Computed values

orthorhombic CaCl2 in Pnnm
functional: the RPA on a second structure type (on r2SCAN's orbitals)
random phase approximation (RPA) energy difference, rutile type minus this structure: 1 meV atom⁻¹
abs(ΔE_RPA) relative to the rutile phase: 1 meV atom⁻¹

fluorite-type SrBr2, type: rutile
functional: the RPA on a second structure type (on r2SCAN's orbitals)
random phase approximation (RPA) energy difference, rutile type minus this structure: 35 meV atom⁻¹
abs(ΔE_RPA) relative to the rutile phase: 35 meV atom⁻¹